Calculated properties

crystal	symmetry	case	functional	remark	result
a C dangling bond (backed by three Si) with added Cl near the interface of SiO2 on the polar faces of 4H-SiC	-	0.9 Å into the 4H-SiC from interface 2, the C face, (000-1), of 4H-SiC against SiO2	HISS	one site in one model; the site was built around H, so may be tight; a lower structure may be missing; not checked against measurements	passivation reaction energy referenced to Cl<sub>2</sub> molecules, with the Fermi level at midgap of 4H-SiC (negative = exothermic) 0.50 eV; reaction energy of passivation by HCl with 1/2 H<sub>2</sub> released (negative if exothermic), E<sub>F</sub> at mid-gap of 4H-SiC 1.52 eV
amorphous InGaZnO_x (In/Ga/Zn molar ratio 1/1/4)	-	Zn atom (bonded to 4 O; 3.67 Å from the defect) at interstitial H (charge -1; as H on metal; nearest metals Zn at 1.6 Å, Ga at 2.2 Å, Ga at 2.6 Å, Ga at 3.0 Å and Zn at 3.1 Å)	LAK on r2SCAN geometries	such values missed their lab check; a learned potential made the glass; usually not the lowest form at this charge; includes a lasting rearrangement of the glass	electric quadrupole interaction constant C_Q(⁶⁷Zn) 18.1 MHz
amorphous Ga-Zn oxide (Ga:Zn = 5:1)	-	Ga atom (with a share of the trapped electrons; neighbours O at 1.90, 1.96 and 1.99 Å; nearest metal Zn at 2.60 Å; 1.54 Å from the defect) at an O vacancy (charge 0; the missing O was bonded to 1 Ga and 2 Zn; nearest metals Ga at 1.5 Å, Zn at 1.6 Å, Zn at 2.5 Å, Ga at 3.2 Å and Ga at 3.5 Å)	HSE06 ΔSCF on r2SCAN geometries	not checked against measurements; a learned potential made the glass	Ga 2p XPS binding energy shift vs. the mean over Ga atoms in the defect-free film -0.68 eV
Mg-doped Σ9 (114)[1-10] symmetric tilt grain boundary of fcc Rh	-	most stable site, one solute atom per 1.23 nm²	r²SCAN	-	minimum Mg-Rh distance from the solute 2.71 Å; Bader charge of the magnesium solute 1.62 e; site volume of the Mg solute from Voronoi tessellation 15.7 Å3
F on O's site in amorphous In-Ga-Zn oxide (In:Ga:Zn = 2:3:1)	-	at an O site originally bonded to In at 2.05 Å, In at 2.08 Å, In at 2.11 Å	HSE06	a learned potential made the glass; not checked against measurements; one site in one model	Fermi level, counted upwards from the conduction band minimum, at which the ion takes two electrons and parts into a neutral O vacancy and a distant ion (charge +1) 0.46 eV
BaTiO<sub>3</sub> in the perovskite structure with 1 Zn and 2 La substituting for Ti and Ba, respectively, per 8 f.u.	-	lowest arrangement found, stress-free, space group Cm, pseudocubic axes a ≤ b ≤ c	PBEsol on r2SCAN+rVV10 geometries	not checked against measurements	mean Z*<sub>aa</sub>(Ba) 2.80 e; ⟨Z*<sub>bb</sub>⟩ of Ba 2.86 e; mean Born effective charge Z*<sub>cc</sub> of Ba 2.86 e; mean Z*<sub>aa</sub>(La) 4.45 e; ⟨Z*<sub>bb</sub>⟩ of La 4.22 e; mean Born effective charge Z*<sub>cc</sub> of La 4.22 e
baddeleyite (ZrO<sub>2</sub>)	-	Ca–Nb defect pair (Ca<sub>Zr</sub>–Nb<sub>Zr</sub>), in its lowest form at each charge	r²SCAN	not checked against measurements	relaxation volume in charge state -2 with the Fermi level at the valence band maximum 6.4 Å3; V<sub>rel</sub> (q = -2, E<sub>F</sub> = CBM) 6.2 Å3
vacuum-separated ZrO<sub>2</sub> (001) slab containing 6 cation planes and constructed from the antipolar orthorhombic structure (space group Pbca)	-	indexed on a 10.1 × 5.3 × 5.1 Å cell, bare, doped with 2 Y for Zr and 1 O vacancy per 53 Å² cell, dopants in the middle layers	PBEsol on r2SCAN+rVV10 geometries	not checked against measurements; the doped film is only metastable; includes a rearrangement of a face	dopant solution energy (bixbyite Y<sub>2</sub>O<sub>3</sub> consumed, monoclinic ZrO<sub>2</sub> formed) 0.260 eV per Y; absolute difference in vacuum-level step between the doped and undoped films 0.38 eV
GaN(10-10) whose top Ga and N atoms carry one NH<sub>2</sub> and one H respectively, after Br has displaced 2.0 NH<sub>2</sub> per nm²	-	0.99 nm² cell	r2SCAN+rVV10	-	mean Bader charge of added Br bonded to 1 Ga -0.59 e; mean bonded Br-Ga interatomic distance, added Br attached to 1 Ga 2.371 Å
MoCl<sub>5</sub>/SiH<sub>3</sub>N(CH<sub>3</sub>)<sub>2</sub> thermal ALD process for MoSi<sub>2</sub> on Si-terminated hexagonal MoSi<sub>2</sub>(10-11)	-	doses: 10 Pa for 2 s then 100 Pa for 10 s, with 5 s purges	a mean-field microkinetic model on rev-vdW-DF2 (worse than guessing on published processes)	this model missed its lab check; some by-products' volatility is assumed; saturation is unsure, as dense layers rebuild the surface; no growth of MoSi2, with solid C favoured; that may be false, as this functional puts deposition too far uphill; the amount may depend on the film's assumed reach	net growth per cycle (GPC) of Mo at 200 °C 0.00 atoms/nm²; net growth per cycle (GPC) of Si at 200 °C -0.0066 atoms/nm²
cubic GaAl<sub>3</sub>P<sub>4</sub>	P-43m, no. 215	W-on-Al substitution, an ordered alloy	r²SCAN	-	Bader charge on W for defect charge state q = +2 1.25 e; Bader charge on W for defect charge state q = +1 1.17 e; Bader charge on W for defect charge state q = 0 1.03 e
HfCl<sub>2</sub>I<sub>2</sub> + HI → HfClI<sub>3</sub> + HCl (gas-phase protonolysis)	-	-	PW6B95-D3(BJ)//ωB97X-D3(BJ)	the same calculation in ωB97M-V missed its lab check on activation energies	298 K activation enthalpy for the singlet channel measured from the separated-reactant asymptote 32.5 kJ/mol